[HSE] β-Ga2O3 in C2/m, Ge on Ga's site next to Mg on Ga's site, charge +1, spin 1/2, on the Ga site with 4 O at a mean 1.84 Å and the Ga site with 6 O at a mean 2.00 Å, about C1 symmetry, nucleus: Ge with 4 O at 1.73 to 1.77 Å, part of the defect, 3.71 Å from the atom with the most spin (remark: the isotropic part lacks core polarization): principal ⁷³Ge hyperfine value (smallest in size) = 0.16 MHz, principal ⁷³Ge hyperfine value (middle in size) = 0.30 MHz, principal ⁷³Ge hyperfine value (largest in size) = 0.30 MHz
[LDA + Kubo-Greenwood on PBEsol geometries] Ru36Si54N10 in amorphous form, liquid-quenched, without atomic vibrations (remark: the same calculation in r2SCAN missed its lab check on glasses; the true value may be far higher, owing to localization; glasses richer in Si come out far too low; quenched so fast that a real film may be bonded otherwise; a learned potential made the glass): residual resistivity = 663 μΩ cm
[r2SCAN+rVV10] clean (111) surface of aluminum, band of the Al-O stretch of O bonded to Al and Mo (the higher in wavenumber of 2 such; one mode per cell) at the reacting site after the step MoO2Cl2 → MoO2Cl* + Cl*, supercell cross-section 1.1 nm² (remark: the product may have lower forms): mean length of the stretching bonds = 1.785 Å, Cartesian force constant between the bond's two atoms (along the bond) = 13.1 eV/Å²
[BEEF-vdW on rev-vdW-DF2 geometries] (111) face of bare nickel, ordered monolayer of the phosphonic acid C12H27O3P (R-PO(OH)2 → RPO3H* + ½ H2, R = dodecyl), grafting density 3.85 molecules/nm², 1 per simulation cell (remark: not checked against measurements): reaction energy per molecule (from the uncoated surface and the gas, negative if favourable) = -1.64 eV, work function of the uncoated surface = 5.28 eV
[r2SCAN + transition-state theory with r2SCAN vibrations] LuSi in No. 63, point defect Lu_{i} (remark: this method missed its lab check on diffusion in compounds; its lowest form is Lu on Si's site plus Si interstitial): log10 of the defect's own diffusion coefficient in cm²/s at 300 °C (along c) = -14.9
[r²SCAN] In-Ga-Zn oxide (amorphous, 3:2:1 metal atomic ratio), O atom (bonded to 2 Ga and 1 Zn; 3.62 Å from the defect) at interstitial H (charge -1; as a hydroxyl; nearest metals Ga at 2.3 Å, Ga at 2.6 Å, Zn at 2.6 Å, Ga at 2.7 Å and In at 2.9 Å) (remark: not checked against measurements; a learned potential made the glass; it may ionize in a larger cell; metals trap two of the electrons, and in HSE06 such forms are almost never as stable as charge +1; without the cell's charged background, about 0.2 eV higher per unit of positive charge; with the core hole its sign may differ): initial-state O 1s binding-energy shift (relative to its element's mean in the defect-free film) = 0.30 eV, initial-state O 1s binding-energy shift (relative to the same atom without the defect) = 0.17 eV
[harmonic transition-state theory on RPBE//rev-vdW-DF2] elementary step H2O(ads) → OH(ads) + H(ads) on Mo(110) at a toluene precoverage of 1.1 nm⁻², cell cross-section 1.75 nm^2: log10 of the forward rate constant in s⁻¹ (200 °C) = 7.7, log10 of the forward rate constant in s⁻¹ (300 °C) = 8.5, log10 of the forward rate constant in s⁻¹ (400 °C) = 9.0, log10 of the backward rate constant in s⁻¹ (300 °C, per site at unit coverages) = -1.4
[r²SCAN] oxygen interstitial near the interface between orthorhombic Hf0.5Zr0.5O2(100) and amorphous SiO2, 4.8 Å inside a-SiO2 from interface 1, Si coordination number 2 (q = 0) and 2 (q = -2) (remark: one site in one model; shallow levels aren't counted; the defect moves or rebonds away from this site; its depth differs with its charge): stable charge with the Fermi level at the VBM of orthorhombic Hf0.5Zr0.5O2 = 0.00 e, stable charge with the Fermi level at the CBM of orthorhombic Hf0.5Zr0.5O2 = -2 e
[HSE] interstitial-type O defect near the boundary of non-crystalline Al2O3 on non-crystalline In3GaZn2O8, in amorphous Al2O3, 5.6 Å away from interface 1, relaxed coordination 1 × Al + 1 × O in charge state 0 and 3 × Al in charge state -2 (remark: one site in one model; this method missed its lab check; includes rebonding): mass-weighted displacement ΔQ between the charge states (0/-2) = 11.7 amu^½ Å
[r²SCAN] Cu in Fm-3m, in shear on (111) along [1-10], other stresses relaxed: strain energy (at 17.5% shear strain) = 26.6 meV/atom
[PBEsol ΔSCF on HSE06 geometries] Al2O3 on As-terminated In0.5Ga0.5As(001), As atom (bonded to 2 Ga at 2.52 Å and 2 In at 2.58 to 2.66 Å; 3.0 Å from the defect's centre; 6.8 Å into the In0.5Ga0.5As from the interface) at interstitial H (charge +1; 9.0 Å into the In0.5Ga0.5As from the interface) in a stack (remark: atoms' shifts narrowly missed their lab check; one small model of the interface; the alloy is an ordered stand-in): core-level As 3d binding-energy shift (relative to the mean line inside the In0.5Ga0.5As without the defect) = 0.30 eV, initial-state part of the As 3d shift (relative to the mean line inside the In0.5Ga0.5As without the defect) = 0.34 eV, final-state (screening) part of the As 3d shift (relative to the mean line inside the In0.5Ga0.5As without the defect) = -0.04 eV
[r²SCAN] amorphous indium zinc oxide with an atomic In:Zn ratio of 1:5, O atom (bonded to 1 In and 3 Zn; 3.81 Å from the defect) at interstitial H (charge +1; as a hydroxyl; nearest metals In at 2.5 Å, Zn at 2.5 Å, Zn at 2.6 Å, Zn at 2.8 Å and Zn at 2.8 Å) (remark: such values missed their lab check; a learned potential made the glass; includes a lasting rearrangement of the glass): quadrupole coupling C_Q of ¹⁷O = 1.93 MHz, field-gradient asymmetry η = 0.38